Calculated properties

| formula | space group | system | functional | remark | result |
|---|---|---|---|---|---|
| SrAl₂S₄ | I422 | under biaxial strain of -1.6% in the (110) plane | DFT (r2SCAN) | - | energy relative to the unstrained cell 3.928 meV/atom; mean in-plane stress, positive in tension -1.704 GPa |
| NbP₂ | C2/m | under biaxial strain of -0.5% in the (001) plane | DFT (r2SCAN) | - | longest distance from P to its first shell of neighbours 2.877 Å; strain normal to the (001) plane 0.347 % |
| NiCu2Sn4 | C2/m | -1% uniaxial strain along [001] | DFT (r2SCAN) | without LO-TO splitting | highest zone-center phonon 233 cm-1 |
| K2AuH5 | I4mm | - | PET-OMAD-S (machine-learned potential) | - | formation energy -0.20 eV/atom |
| Mg₃ZnO₄ | R3̄m | - | DD-r²SCANH | - | calculated smallest direct gap 6.782 eV |
| Cu2SiSe3 | Imm2 | at 2 GPa | hybrid DFT (HSE06) | doubtful | calculated smallest direct gap 0.716 eV |
| InGa₃Te₂Se₂ | R3m | under biaxial strain of +0.5% in the (0001) plane | r²SCAN+D3(BJ) | - | energy relative to the unstrained cell 0.423 meV/atom; mean in-plane stress, positive in tension 0.468 GPa |
| Ca₃W₂N₆ | I4/mmm | under biaxial strain of -2.4% in the (001) plane | DFT (PBEsol) | - | volume 12.9 Å³/atom |
| AuNi₂In | F222 | - | DFT (PBEsol) | - | density of states within about 0.4 eV of the Fermi level 0.851 states/eV per atom; highest zone-centre vibration of the computed cell 216.2 cm⁻¹ |
| InGaS₂ | I4/mcm | - | PET-OMAD-S (machine-learned potential) | - | volume 22.3 Å³/atom |
| HfTaCSb | P6̄m2 | - | r²SCAN-L | - | density of states within about 0.2 eV of the Fermi level 0.343 states/eV per atom |
| Ti₂BP | P6₃/mmc | - | DFT (PBEsol) | - | elastic constant C33 331.2 GPa; elastic constant C44 160.2 GPa; Poisson's ratio (Hill average) 0.242; longitudinal speed of sound in a polycrystal 8.408 km/s; transverse speed of sound in a polycrystal 4.902 km/s; elastic Debye temperature 687.4 K |